Calculated properties

* wurtzite AlN in P63mc, Zr on Al's site, charge +1, no free-carrier scattering, 1e20 defects/cm³: PBEsol (partly with r2SCAN force constants) + T-matrix and Boltzmann transport (remark: the same calculation in r2SCAN missed its lab check on dopants that give free carriers; the defect's scattering is probably a little low) in-plane (⊥ c) lattice thermal conductivity at room temperature 130 W m-1 K-1, lattice contribution to the thermal conductivity in the c direction at room temperature 127 W m-1 K-1
* C in Fd-3m, substitutional Cu atom (Cu_{C}), charge state 0, 3 unpaired spins: r2SCAN + T-matrix and Boltzmann transport (remark: this method missed its lab check; leaves out scattering by the defect's spin or reorientation) phonon thermal conductivity at room temperature and a defect density of 1 × 10¹⁷ cm⁻³ 2320 W m-1 K-1, lattice component of the thermal conductivity at room temperature with 1 × 10¹⁸ defects per cm³ 2180 W m-1 K-1, 300 K lattice thermal conductivity at a defect density of 1E19 cm-3 1570 W m-1 K-1, k_ph (300 K, defect conc. 1e20 cm⁻³) 589 W m-1 K-1
* β-Si3N4 in P63/m, Y on Si's site, charge -1, no free-carrier scattering, 1e20 defects/cm³: HSE06 (partly with r2SCAN force constants) + T-matrix and Boltzmann transport (remark: the same calculation in r2SCAN missed its lab check on dopants that give free carriers; the defect's scattering is probably a little low; this method makes the pure crystal's conductivity far too high) in-plane (⊥ c) lattice thermal conductivity at room temperature 43.9 W m-1 K-1, lattice contribution to the thermal conductivity in the c direction at room temperature 77.2 W m-1 K-1
* α-Ga2O3, N incorporated on the O sublattice (N_{O}), N_defect = 1e20 cm^-3, charge state -1, free-carrier scattering omitted: HSE06 (partly with r2SCAN force constants) + T-matrix and Boltzmann transport (remark: the same calculation in r2SCAN missed its lab check on dopants that give free carriers; the defect's scattering is probably a little low) in-plane (⊥ c) lattice thermal conductivity at room temperature 13.9 W m-1 K-1, lattice contribution to the thermal conductivity in the c direction at room temperature 15.3 W m-1 K-1